Relaxed structures from a DFT study of an O vacancy near the interface of amorphous ZrO2 on amorphous SiO2

They can include metastable forms and reference structures, such as a clean host or a free molecule. Learned potentials proposed many of the starting structures, and made any amorphous part.

A periodic cell (O149Si35Zr40, charge +2), relaxed in r2SCAN:
224
Lattice="11 0 0 0 11 0 0 0 24.5741" pbc="T T T"
Si 8.015 2.36 0.133
Zr 8.119 7.4 0.084
O 5.274 10.124 0.073
Zr 3.323 10.864 0.209
O 0.667 8.83 0.445
O 1.31 3.34 0.579
O 7.025 1.272 0.855
Zr 4.348 7.688 0.891
O 9.329 2.803 0.997
O 1.653 0.357 1.204
Zr 10.638 4.663 1.205
O 6.312 7.936 1.155
O 9.051 8.763 1.385
Zr 10.808 10.485 1.428
O 8.749 5.885 1.463
Zr 7.268 10.107 1.494
O 3.989 0.927 1.875
O 8.981 0.177 2.05
O 3.353 9.28 1.954
Zr 2.238 2.163 2.148
O 0.652 5.927 2.329
O 4.144 3.4 2.546
O 3.476 6.726 2.467
Zr 5.666 1.991 2.744
O 0.164 1.432 2.885
O 7.388 3.066 2.93
O 0.236 9.163 2.993
O 5.853 10.821 2.955
Zr 9.252 1.942 3.152
O 9.819 4.166 3.218
Zr 7.882 5.05 3.188
Zr 1.713 7.703 3.28
O 7.521 9.103 3.302
Zr 9.36 8.299 3.433
O 1.519 3.514 3.474
Zr 3.743 10.486 3.557
Zr 3.989 5.108 3.724
O 5.967 5.529 3.679
O 2.551 1.047 3.971
O 8.188 0.644 4.422
Zr 0.366 5.059 4.413
O 8.38 6.663 4.359
O 10.949 7.179 4.494
O 2.212 6.022 4.636
O 2.755 8.813 4.58
O 5.367 1.74 4.672
Zr 6.732 10.094 4.903
Zr 1.153 2.041 5.101
O 10.019 2.393 5.221
O 9.231 9.129 5.34
O 4.735 10.204 5.272
O 3.865 3.888 5.382
O 7.629 4.416 5.48
O 6.194 8.171 5.537
O 0.299 0.193 5.682
O 4.487 6.301 5.669
Zr 6.551 6.208 5.792
O 1.267 3.94 5.909
Zr 9.23 0.384 6.148
O 10.172 5.356 6.117
Zr 9.843 7.371 6.326
Zr 4.173 8.402 6.252
Zr 4.485 2.22 6.436
O 2.432 1.638 6.717
Zr 9.054 3.666 6.66
Zr 2.789 5.187 6.693
O 7.327 10.666 6.777
O 8.065 6.788 7.156
O 0.506 8.099 7.227
Zr 0.93 10.145 7.234
O 8.426 1.851 7.265
O 2.858 9.731 7.413
O 4.904 0.575 7.637
O 3.217 7.037 7.608
O 5.962 2.894 7.702
O 9.898 10.356 7.836
O 3.454 3.697 8.029
O 5.132 8.776 8.009
O 1.27 5.53 8.12
O 0.058 3.032 8.15
O 5.842 5.766 8.196
Zr 6.802 0.977 8.338
O 8.823 4.254 8.599
Zr 1.869 2.261 8.663
O 1.043 0.399 8.809
Zr 1.675 7.427 8.927
Zr 7.808 6.054 9.089
Zr 4.013 10.387 9.086
O 9.826 6.536 9.348
Zr 5.132 4.005 9.384
Zr 10.853 4.644 9.358
Zr 4.899 7.383 9.438
O 3.421 1.356 9.669
O 6.077 10.477 9.736
O 8.453 1.102 9.778
O 3.186 8.54 9.779
O 0.429 8.928 9.787
Zr 10.174 10.768 9.839
O 6.939 7.63 9.925
O 3.778 5.809 10.081
O 6.001 2.222 10.207
O 6.894 4.64 10.333
O 1.418 3.562 10.453
O 1.076 6.255 10.619
Zr 8 2.899 10.725
O 9.08 9.287 10.823
O 9.849 3.761 11.044
Zr 10.404 7.642 11.06
Zr 7.059 9.383 11.125
O 10.905 0.957 11.208
O 4.031 3.68 11.207
O 5.103 8.338 11.44
O 3.873 10.61 11.443
Zr 4.227 1.695 11.598
Zr 2.612 5.096 11.629
O 8.897 6.6 12.01
Zr 0.249 2.653 12.068
Si 4.152 9.303 12.345
O 7.327 10.872 12.375
O 2.387 1.949 12.56
O 7.95 2.399 12.62
O 0.372 7.676 12.767
O 5.489 1.617 13.113
O 7.232 8.186 13.138
O 2.868 8.688 13.123
Si 7.044 1.195 13.242
O 0.978 4.381 13.228
O 3.435 5.901 13.283
Si 8.338 7.002 13.445
O 5.156 9.717 13.593
Si 1.826 1.436 14.016
O 0.293 1.902 13.957
O 1.966 10.863 14.141
O 7.654 5.801 14.293
Si 0.018 7.544 14.319
Si 6.133 8.644 14.287
O 9.408 7.713 14.446
Si 2.231 9.337 14.473
O 9.639 4.176 14.596
Si 4.326 6.023 14.611
O 5.367 7.277 14.598
Si 0.239 4.581 14.68
O 7.452 0.902 14.79
O 5.033 4.569 14.829
O 0.408 6.15 15.019
O 0.873 8.694 15.054
O 2.728 2.124 15.155
Si 8.328 4.766 15.336
O 6.996 9.338 15.473
O 3.293 9.238 15.692
O 7.21 3.736 15.913
Si 7.606 10.786 15.916
O 0.706 3.878 16.076
O 3.626 6.315 16.076
Si 5.6 3.822 16.15
O 9.175 10.748 16.42
O 4.947 2.369 16.452
Si 3.402 1.934 16.598
O 8.858 5.562 16.673
O 0.298 1.362 16.958
O 3.209 0.44 17.15
Si 3.376 9.857 17.159
O 6.808 0.215 17.262
Si 0.905 2.859 17.286
Si 9.895 0.731 17.458
O 5.126 4.679 17.467
Si 4.459 6.16 17.459
O 2.483 2.813 17.629
O 5.777 7.09 17.703
O 4.826 9.551 17.75
O 8.944 2.02 17.872
Si 8.982 5.731 18.238
O 2.385 9.088 18.2
Si 6.087 10.303 18.359
O 10.544 6.15 18.607
O 3.399 6.574 18.628
O 0.083 3.309 18.666
O 8.122 6.861 18.923
O 7.024 9.109 18.905
O 10.107 0.08 18.963
Si 9.522 3.028 18.976
Si 6.665 7.537 18.973
O 8.679 4.366 19.073
Si 2.802 7.945 19.256
O 5.692 0.223 19.627
O 1.383 7.505 19.949
Si 0.202 6.514 19.975
Si 9.587 0.454 20.431
O 5.973 7.119 20.372
O 3.754 8.491 20.444
O 9.312 2.256 20.521
O 8.119 10.928 20.756
Si 6.589 0.512 20.916
O 6.768 2.11 21.059
O 10.652 5.972 21.328
Si 4.757 7.562 21.349
O 10.699 0.158 21.498
Si 8.079 2.71 21.761
O 3.875 6.301 21.829
O 7.849 4.264 22.018
O 5.951 10.903 22.244
O 5.393 8.391 22.59
O 1.053 7.607 22.732
O 0.954 2.027 22.827
O 5.254 4.31 22.77
Si 0.374 0.505 22.944
Si 10.736 6.645 22.888
O 2.627 4.187 22.958
Si 3.916 5.198 23.038
O 8.462 1.957 23.129
O 9.429 7.501 23.132
O 1.622 10.394 23.072
Si 6.763 4.661 23.227
Si 6.079 9.683 23.292
O 6.943 6.182 23.594
Si 2.031 2.881 23.722
Si 1.535 8.811 23.698
O 10.84 5.449 23.949
O 7.535 9.416 23.922
O 3.119 8.749 24.04
O 10.388 0.234 24.147
O 3.183 1.825 24.148
O 4.008 6.011 24.42
O 7.111 3.704 24.494

A periodic cell (O149Si35Zr40, charge +2), relaxed in r2SCAN:
224
Lattice="11 0 0 0 11 0 0 0 24.5741" pbc="T T T"
O 7.008 3.756 0.09
Zr 8.028 7.399 0.084
Si 7.95 2.424 0.211
Zr 3.244 10.883 0.212
O 0.582 8.768 0.291
O 1.213 3.343 0.575
O 6.986 1.302 0.931
Zr 4.278 7.71 0.904
O 9.29 2.841 1.051
O 1.517 0.367 1.16
Zr 10.603 4.72 1.204
O 6.231 8.021 1.195
Zr 10.726 10.382 1.224
O 8.708 5.892 1.445
O 9.001 8.754 1.367
Zr 7.232 10.128 1.502
O 3.918 0.927 1.866
O 3.268 9.299 1.941
O 9.016 0.189 1.989
Zr 2.185 2.189 2.14
O 0.627 5.979 2.329
O 4.151 3.406 2.523
O 3.461 6.762 2.509
Zr 5.648 2.008 2.738
O 0.216 9.165 2.886
O 5.802 10.828 2.945
O 0.209 1.612 2.983
O 7.378 3.065 2.986
Zr 9.264 1.961 3.143
O 9.817 4.209 3.23
Zr 7.855 5.056 3.188
Zr 1.699 7.741 3.287
O 7.527 9.165 3.31
Zr 9.355 8.335 3.437
O 1.624 3.628 3.468
Zr 3.705 10.508 3.561
Zr 3.944 5.096 3.72
O 5.939 5.523 3.673
O 2.549 1.081 3.974
O 8.355 6.692 4.334
O 8.203 0.648 4.4
Zr 0.363 5.106 4.41
O 10.941 7.228 4.501
O 2.715 8.863 4.596
O 5.373 1.736 4.68
O 2.203 6.066 4.668
Zr 6.705 10.143 4.903
Zr 1.134 2.088 5.081
O 9.995 2.426 5.243
O 9.241 9.152 5.345
O 4.705 10.231 5.277
O 3.867 3.902 5.393
O 7.616 4.449 5.489
O 6.185 8.211 5.524
O 0.289 0.233 5.66
O 4.488 6.325 5.675
Zr 6.547 6.243 5.776
O 1.252 3.964 5.906
Zr 9.223 0.42 6.146
O 10.164 5.393 6.111
Zr 9.843 7.408 6.343
Zr 4.169 8.423 6.254
Zr 4.48 2.222 6.435
O 2.424 1.642 6.718
Zr 9.045 3.702 6.657
Zr 2.791 5.205 6.697
O 7.322 10.701 6.77
O 8.062 6.812 7.158
O 0.514 8.147 7.226
Zr 0.945 10.197 7.207
O 8.422 1.883 7.277
O 2.856 9.728 7.439
O 3.242 7.044 7.626
O 4.902 0.588 7.651
O 5.955 2.906 7.708
O 9.914 10.384 7.829
O 3.452 3.708 8.039
O 5.141 8.794 8.004
O 1.269 5.565 8.101
O 0.086 3.052 8.173
O 5.859 5.775 8.212
Zr 6.804 1.003 8.348
O 8.852 4.28 8.608
Zr 1.887 2.272 8.669
O 1.053 0.413 8.81
Zr 1.682 7.467 8.903
Zr 7.831 6.073 9.1
Zr 4.025 10.393 9.101
O 9.858 6.575 9.327
Zr 5.147 4.018 9.392
Zr 10.878 4.667 9.363
Zr 4.916 7.392 9.428
O 3.429 1.355 9.693
O 6.096 10.487 9.739
O 8.462 1.114 9.784
O 3.204 8.543 9.793
O 0.451 8.954 9.814
Zr 10.192 10.781 9.837
O 6.953 7.66 9.905
O 3.821 5.801 10.09
O 6.018 2.232 10.216
O 6.916 4.648 10.337
O 1.438 3.583 10.476
O 1.107 6.269 10.588
Zr 8.023 2.91 10.734
O 9.106 9.298 10.836
O 9.87 3.777 11.06
Zr 10.44 7.647 11.057
Zr 7.081 9.39 11.12
O 10.911 0.977 11.208
O 4.041 3.679 11.23
O 5.132 8.331 11.442
O 3.923 10.609 11.46
Zr 4.249 1.697 11.612
Zr 2.641 5.118 11.62
O 8.882 6.604 11.914
Zr 0.269 2.664 12.081
Si 4.183 9.291 12.352
O 7.343 10.857 12.405
O 2.395 1.888 12.562
O 7.968 2.393 12.628
O 0.411 7.514 12.773
O 5.51 1.609 13.137
O 7.253 8.157 13.13
O 2.87 8.694 13.095
Si 7.066 1.189 13.257
O 1.028 4.336 13.297
O 3.488 5.932 13.258
Si 8.343 6.945 13.371
O 5.178 9.676 13.62
Si 1.827 1.395 14.017
O 0.298 1.871 13.965
O 7.655 5.693 14.137
O 1.945 10.826 14.213
Si 0.043 7.435 14.324
Si 6.181 8.619 14.3
O 9.425 7.6 14.4
Si 2.241 9.289 14.472
O 9.665 4.121 14.602
Si 4.364 6.006 14.597
Si 0.264 4.505 14.739
O 5.43 7.247 14.655
O 7.489 0.904 14.811
O 5.049 4.536 14.792
O 0.883 8.62 15.031
O 2.73 2.102 15.148
O 0.425 6.074 15.1
Si 8.315 4.726 15.251
O 7.077 9.338 15.457
O 3.331 9.162 15.666
O 7.22 3.682 15.857
Si 7.694 10.78 15.914
O 3.605 6.248 16.041
Si 5.61 3.762 16.099
O 0.667 3.779 16.159
O 4.992 2.288 16.385
O 9.285 10.804 16.388
Si 3.445 1.869 16.563
O 8.749 5.629 16.553
O 3.229 0.372 17.099
O 0.37 1.283 17.131
Si 3.457 9.793 17.128
O 6.992 0.143 17.33
Si 0.983 2.811 17.386
O 5.102 4.591 17.424
Si 4.399 6.057 17.44
Si 10.177 0.33 17.59
O 2.574 2.757 17.628
O 5.681 7.016 17.71
O 4.923 9.551 17.704
Si 8.891 5.474 18.12
O 2.454 9.013 18.142
Si 6.234 10.166 18.358
O 8.754 3.921 18.583
O 10.407 5.979 18.581
O 3.321 6.446 18.605
O 0.268 3.258 18.807
O 7.137 8.885 18.791
O 10.35 10.194 18.775
O 9.485 1.343 18.933
O 7.929 6.401 18.98
Si 6.63 7.354 18.966
Si 2.741 7.84 19.205
Si 9.779 2.964 19.356
O 5.893 0.053 19.661
O 1.26 7.443 19.792
Si 0.085 6.447 19.906
Si 9.751 0.001 20.073
O 5.906 7.104 20.383
O 3.641 8.398 20.422
O 8.311 10.661 20.649
Si 6.869 0.437 20.875
O 7.176 2.015 20.889
O 9.568 2.986 20.945
O 10.815 0.267 21.207
O 10.551 5.972 21.289
Si 4.697 7.564 21.354
Si 8.185 2.865 21.838
O 3.857 6.3 21.892
O 7.593 4.32 22.138
O 6.19 10.985 22.244
O 5.339 8.503 22.51
O 0.979 7.616 22.605
Si 0.341 0.488 22.762
O 0.902 2.014 22.788
Si 10.668 6.649 22.847
O 1.588 10.378 22.942
O 2.482 4.212 22.956
O 5.076 4.253 22.966
Si 3.773 5.208 23.108
O 9.323 7.447 23.113
O 8.395 2.076 23.232
Si 6.067 9.746 23.263
Si 6.579 4.664 23.381
Si 1.503 8.804 23.576
Si 1.928 2.885 23.715
O 6.709 6.206 23.734
O 10.31 0.124 23.907
O 10.823 5.481 23.933
O 3.064 8.762 24.012
O 7.482 9.4 23.952
O 3.092 1.851 24.171
O 3.801 6.041 24.479
O 5.212 10.223 24.568

A periodic cell (O149Si35Zr40, charge +1, net moment 1 μB), relaxed in r2SCAN:
224
Lattice="11 0 0 0 11 0 0 0 24.5741" pbc="T T T"
Zr 8.067 7.408 0.044
O 7.01 3.758 0.093
Si 7.952 2.425 0.209
Zr 3.241 10.866 0.215
O 0.624 8.783 0.324
O 1.21 3.347 0.571
O 6.99 1.305 0.937
Zr 4.296 7.705 0.897
O 9.29 2.848 1.051
O 1.526 0.369 1.185
Zr 10.609 4.735 1.176
O 6.237 8.036 1.196
Zr 10.733 10.387 1.219
O 9.013 8.764 1.359
O 8.712 5.911 1.454
Zr 7.232 10.12 1.492
O 3.929 0.921 1.871
O 3.273 9.297 1.946
O 9.021 0.195 1.988
Zr 2.202 2.195 2.123
O 0.635 5.988 2.327
O 4.164 3.405 2.517
O 3.469 6.76 2.508
Zr 5.657 2.003 2.732
O 0.216 9.173 2.897
O 5.81 10.824 2.947
O 0.216 1.63 2.988
O 7.381 3.069 2.99
Zr 9.268 1.966 3.135
O 9.817 4.215 3.233
Zr 7.863 5.061 3.17
Zr 1.703 7.745 3.271
O 7.535 9.16 3.304
Zr 9.359 8.328 3.42
O 1.647 3.638 3.462
Zr 3.71 10.51 3.559
Zr 3.943 5.093 3.714
O 5.942 5.519 3.674
O 2.557 1.086 3.972
O 8.353 6.689 4.336
O 8.204 0.649 4.398
Zr 0.368 5.109 4.395
O 10.942 7.227 4.494
O 2.716 8.861 4.596
O 5.376 1.733 4.678
O 2.206 6.069 4.666
Zr 6.711 10.138 4.896
Zr 1.137 2.09 5.067
O 9.996 2.419 5.242
O 9.241 9.149 5.335
O 4.71 10.227 5.276
O 3.87 3.902 5.394
O 7.614 4.443 5.499
O 6.187 8.209 5.52
O 0.293 0.232 5.655
O 4.49 6.323 5.673
Zr 6.55 6.237 5.761
O 1.251 3.963 5.899
Zr 9.226 0.42 6.138
O 10.167 5.392 6.101
Zr 4.17 8.419 6.248
Zr 9.841 7.407 6.328
Zr 4.479 2.218 6.428
Zr 9.052 3.7 6.65
O 2.425 1.642 6.713
Zr 2.787 5.203 6.691
O 7.325 10.697 6.766
O 8.063 6.81 7.153
O 0.509 8.141 7.225
Zr 0.946 10.19 7.197
O 8.421 1.881 7.271
O 2.858 9.727 7.433
O 4.904 0.582 7.647
O 3.233 7.043 7.619
O 5.951 2.901 7.705
O 9.917 10.381 7.822
O 3.449 3.707 8.038
O 5.141 8.785 8.003
O 1.265 5.56 8.102
O 0.086 3.046 8.17
O 5.852 5.771 8.214
Zr 6.805 0.998 8.344
O 8.853 4.276 8.602
Zr 1.886 2.266 8.664
O 1.056 0.404 8.802
Zr 1.678 7.459 8.907
Zr 7.828 6.067 9.089
Zr 4.027 10.387 9.098
O 9.85 6.561 9.346
Zr 5.144 4.013 9.388
Zr 10.876 4.66 9.366
Zr 4.916 7.386 9.431
O 3.43 1.35 9.686
O 6.096 10.48 9.739
O 8.463 1.107 9.777
O 3.202 8.537 9.789
O 0.448 8.944 9.816
Zr 10.194 10.769 9.832
O 6.956 7.649 9.91
O 3.815 5.8 10.092
O 6.018 2.227 10.21
O 6.917 4.642 10.331
O 1.436 3.575 10.473
O 1.104 6.262 10.595
Zr 8.024 2.903 10.729
O 9.104 9.289 10.832
O 9.87 3.768 11.055
Zr 10.439 7.638 11.074
Zr 7.083 9.384 11.127
O 10.912 0.971 11.195
O 4.043 3.674 11.224
O 5.133 8.328 11.44
O 3.912 10.601 11.454
Zr 4.247 1.691 11.607
Zr 2.638 5.108 11.628
O 8.899 6.601 11.958
Zr 0.269 2.655 12.084
Si 4.187 9.29 12.353
O 7.359 10.863 12.393
O 2.395 1.893 12.553
O 7.971 2.393 12.621
O 0.423 7.54 12.78
O 5.515 1.604 13.12
O 7.266 8.17 13.137
O 2.896 8.676 13.116
Si 7.072 1.189 13.253
O 1.011 4.328 13.289
O 3.48 5.913 13.262
Si 8.358 6.964 13.411
O 5.195 9.696 13.6
Si 1.838 1.388 14.013
O 0.304 1.849 13.956
O 7.67 5.739 14.207
O 1.966 10.816 14.179
Si 0.061 7.45 14.337
Si 6.18 8.631 14.298
O 9.447 7.642 14.416
Si 2.268 9.289 14.49
O 9.654 4.137 14.614
Si 4.357 6.015 14.605
O 5.411 7.265 14.62
Si 0.255 4.508 14.742
O 7.487 0.906 14.805
O 5.059 4.557 14.805
O 0.91 8.623 15.046
O 2.752 2.089 15.133
O 0.439 6.077 15.085
Si 8.334 4.764 15.322
O 7.07 9.347 15.456
O 3.353 9.185 15.684
O 7.221 3.723 15.901
Si 7.687 10.787 15.92
O 3.604 6.28 16.039
O 0.676 3.758 16.138
Si 5.609 3.8 16.131
O 5.002 2.316 16.386
O 9.272 10.805 16.391
Si 3.462 1.879 16.559
O 8.809 5.638 16.607
O 3.27 0.386 17.101
O 0.376 1.258 17.095
Si 3.459 9.802 17.16
O 6.966 0.154 17.321
Si 0.979 2.791 17.372
O 5.056 4.615 17.44
Si 4.393 6.106 17.452
Si 10.181 0.322 17.59
O 2.572 2.756 17.61
O 5.717 7.021 17.675
O 4.924 9.538 17.73
Si 8.988 5.502 18.193
O 2.435 9.067 18.166
Si 6.242 10.158 18.359
O 8.754 3.921 18.605
O 10.464 5.94 18.643
O 3.339 6.532 18.606
O 0.265 3.186 18.791
O 7.167 8.889 18.764
O 10.368 10.185 18.764
O 9.48 1.321 18.928
Si 6.659 7.352 18.945
O 7.927 6.383 18.994
Si 2.656 7.877 19.247
Si 9.775 2.952 19.352
O 5.913 0.043 19.667
O 1.206 7.482 19.808
Si 0.471 6.033 19.926
Si 9.771 10.975 20.067
O 5.891 7.149 20.351
O 3.611 8.438 20.445
O 8.332 10.66 20.666
Si 6.889 0.432 20.876
O 7.175 2.013 20.898
O 9.582 2.94 20.949
O 10.839 0.245 21.204
O 10.58 5.949 21.29
Si 4.683 7.59 21.327
Si 8.201 2.856 21.835
O 3.877 6.308 21.887
O 7.615 4.312 22.146
O 6.2 10.987 22.246
O 5.343 8.502 22.511
O 1.01 7.595 22.642
Si 0.362 0.477 22.752
O 0.927 2.003 22.785
Si 10.677 6.624 22.765
O 2.502 4.212 22.965
O 5.093 4.259 22.957
O 1.612 10.374 22.966
Si 3.789 5.216 23.093
O 9.358 7.466 23.117
O 8.398 2.068 23.237
Si 6.066 9.746 23.256
Si 6.595 4.665 23.376
Si 1.518 8.786 23.585
Si 1.937 2.888 23.715
O 6.732 6.204 23.741
O 10.331 0.124 23.905
O 10.799 5.505 23.946
O 3.084 8.759 24.023
O 7.484 9.404 23.951
O 3.091 1.859 24.213
O 3.826 6.037 24.475
O 5.217 10.235 24.565

A periodic cell (O149Si35Zr40, charge +1, net moment 1 μB), relaxed in r2SCAN:
224
Lattice="11 0 0 0 11 0 0 0 24.5741" pbc="T T T"
Zr 8.156 7.417 0.034
Si 8.015 2.365 0.126
O 5.273 10.143 0.064
Zr 3.311 10.847 0.216
O 0.691 8.842 0.469
O 1.297 3.353 0.58
O 7.027 1.277 0.857
Zr 4.362 7.686 0.881
O 9.326 2.813 0.996
O 6.316 7.959 1.146
O 1.656 0.353 1.237
Zr 10.634 4.689 1.174
O 9.059 8.778 1.372
Zr 10.808 10.486 1.428
O 8.746 5.92 1.479
Zr 7.264 10.101 1.481
O 3.996 0.924 1.881
O 8.98 0.182 2.05
O 3.361 9.283 1.957
Zr 2.25 2.173 2.131
O 0.655 5.94 2.328
O 4.153 3.403 2.538
O 3.481 6.729 2.468
Zr 5.672 1.989 2.737
O 0.166 1.452 2.897
O 7.386 3.074 2.932
O 0.228 9.166 3.003
O 5.86 10.82 2.955
Zr 9.251 1.949 3.142
O 9.815 4.175 3.218
Zr 7.883 5.059 3.171
Zr 1.712 7.706 3.266
O 7.523 9.096 3.292
Zr 9.356 8.286 3.411
O 1.538 3.526 3.47
Zr 3.745 10.492 3.554
Zr 3.984 5.109 3.718
O 5.965 5.528 3.681
O 2.556 1.055 3.969
O 8.184 0.646 4.419
Zr 0.365 5.062 4.399
O 8.372 6.661 4.365
O 10.943 7.178 4.487
O 2.21 6.028 4.634
O 2.751 8.816 4.578
O 5.362 1.741 4.667
Zr 6.738 10.087 4.894
Zr 1.149 2.045 5.083
O 10.013 2.393 5.22
O 9.222 9.125 5.327
O 4.74 10.201 5.269
O 3.863 3.891 5.382
O 7.62 4.411 5.492
O 6.192 8.168 5.534
O 0.296 0.194 5.673
O 4.484 6.301 5.668
Zr 6.548 6.203 5.782
O 1.26 3.94 5.903
Zr 9.227 0.388 6.139
O 10.169 5.356 6.108
Zr 4.169 8.401 6.245
Zr 9.834 7.372 6.311
Zr 4.478 2.218 6.427
O 2.426 1.64 6.711
Zr 9.055 3.667 6.655
Zr 2.779 5.187 6.687
O 7.325 10.664 6.773
O 8.061 6.785 7.154
O 0.495 8.097 7.225
Zr 0.928 10.141 7.22
O 8.42 1.852 7.26
O 2.856 9.732 7.404
O 4.898 0.571 7.633
O 3.203 7.037 7.601
O 5.951 2.89 7.699
O 9.897 10.356 7.829
O 3.444 3.698 8.027
O 5.126 8.77 8.008
O 1.261 5.527 8.12
O 0.054 3.028 8.151
O 5.83 5.763 8.198
Zr 6.797 0.973 8.332
O 8.819 4.25 8.597
Zr 1.862 2.257 8.658
O 1.044 0.39 8.8
Zr 1.664 7.422 8.928
Zr 7.801 6.049 9.084
Zr 4.008 10.384 9.082
Zr 5.124 4 9.38
Zr 10.847 4.64 9.363
O 9.814 6.526 9.363
Zr 4.891 7.379 9.438
O 3.417 1.355 9.665
O 6.071 10.472 9.734
O 8.448 1.096 9.77
O 3.176 8.539 9.772
O 0.42 8.921 9.791
Zr 10.172 10.758 9.833
O 6.933 7.623 9.927
O 3.765 5.81 10.085
O 5.997 2.218 10.201
O 6.889 4.635 10.328
O 1.413 3.558 10.452
O 1.068 6.25 10.624
Zr 7.996 2.894 10.718
O 9.072 9.28 10.819
O 9.844 3.755 11.041
Zr 10.396 7.634 11.074
Zr 7.053 9.379 11.129
O 10.903 0.957 11.192
O 4.029 3.678 11.204
O 5.095 8.336 11.435
O 3.861 10.607 11.438
Zr 4.221 1.693 11.595
Zr 2.603 5.09 11.639
O 8.9 6.597 12.039
Zr 0.244 2.648 12.074
Si 4.147 9.302 12.345
O 7.334 10.876 12.363
O 2.384 1.96 12.557
O 7.954 2.396 12.611
O 0.376 7.688 12.769
O 5.492 1.614 13.099
O 7.233 8.192 13.137
O 2.878 8.677 13.134
Si 7.047 1.194 13.238
O 0.95 4.378 13.229
O 3.422 5.885 13.29
Si 8.341 7.014 13.472
O 5.163 9.729 13.578
O 0.293 1.879 13.948
Si 1.833 1.434 14.016
O 1.992 10.861 14.114
O 7.659 5.838 14.347
Si 0.024 7.56 14.325
Si 6.126 8.649 14.284
O 9.417 7.748 14.448
Si 2.245 9.34 14.485
O 9.621 4.199 14.627
Si 4.315 6.028 14.623
O 5.348 7.287 14.565
Si 0.222 4.591 14.691
O 7.451 0.898 14.783
O 5.033 4.582 14.844
O 0.412 6.16 15.011
O 2.74 2.12 15.147
O 0.878 8.71 15.053
Si 8.333 4.81 15.409
O 6.989 9.341 15.466
O 3.296 9.246 15.706
Si 7.6 10.786 15.918
O 7.202 3.774 15.955
O 0.713 3.868 16.064
O 3.624 6.342 16.079
Si 5.591 3.851 16.182
O 9.165 10.741 16.421
O 4.946 2.388 16.459
Si 3.406 1.937 16.601
O 8.878 5.591 16.726
O 0.285 1.353 16.925
O 3.226 0.442 17.145
O 6.788 0.219 17.25
Si 3.367 9.854 17.187
Si 0.894 2.848 17.281
Si 9.891 0.726 17.458
O 5.08 4.696 17.486
Si 4.45 6.198 17.477
O 2.472 2.803 17.622
O 5.802 7.089 17.685
O 4.824 9.542 17.756
O 8.924 2 17.873
O 2.366 9.122 18.223
Si 9.071 5.76 18.308
Si 6.088 10.294 18.353
O 10.599 6.094 18.649
O 3.411 6.639 18.635
O 0.067 3.252 18.655
O 7.042 9.111 18.881
O 10.12 0.081 18.961
Si 9.502 3.025 18.968
O 8.126 6.85 18.956
Si 6.687 7.533 18.964
O 8.665 4.356 19.074
Si 2.711 7.958 19.302
O 5.701 0.219 19.622
Si 0.577 6.058 19.959
O 1.322 7.504 19.958
Si 9.597 0.445 20.428
O 5.951 7.155 20.355
O 9.311 2.245 20.522
O 3.713 8.519 20.467
O 8.127 10.921 20.758
Si 6.6 0.51 20.907
O 6.773 2.107 21.057
O 10.686 5.922 21.322
Si 4.732 7.587 21.329
O 10.705 0.16 21.504
Si 8.089 2.71 21.75
O 3.882 6.31 21.833
O 7.85 4.26 22.022
O 5.954 10.909 22.237
O 5.386 8.395 22.59
O 0.968 2.025 22.831
O 5.258 4.314 22.77
Si 10.734 6.624 22.789
O 1.067 7.59 22.759
Si 0.382 0.503 22.943
O 2.638 4.189 22.972
Si 3.921 5.207 23.031
O 8.462 1.96 23.129
O 9.446 7.515 23.108
O 1.63 10.394 23.093
Si 6.767 4.662 23.224
Si 6.072 9.687 23.281
O 6.954 6.179 23.608
Si 2.029 2.89 23.728
Si 1.534 8.794 23.702
O 7.532 9.425 23.913
O 10.798 5.488 23.961
O 3.124 8.748 24.05
O 10.399 0.243 24.153
O 3.167 1.836 24.201
O 4.021 6.008 24.424
O 7.108 3.708 24.499
